First-principles data

crystal; symmetry; functional; remark; result
cubic CuAl7; Fm-3m, no. 225; r²SCAN; metallic, and in good metals electrons carry most of the heat; "electronic thermal conductivity by Wiedemann Franz at 300 K 120 W/(m K); bulk over shear modulus 1.88; longitudinal sound speed 7.04 km/s; transverse sound speed 3.93 km/s; mean sound speed 4.37 km/s; Debye temperature 525 K; minimum lattice thermal conductivity 1.3 W/(m K)"
orthorhombic Pd2ZnSi; Cmcm, no. 63; r²SCAN; -; states at the Fermi level 0.23 per eV per atom
hexagonal Y3NiIr2Al3; P-62m, no. 189; r²SCAN; -; theoretical band gap with spin-orbit coupling 0.00 eV
hexagonal ScPt2Sn; P63/mmc, no. 194; r²SCAN; -; formation energy -1.01 eV per atom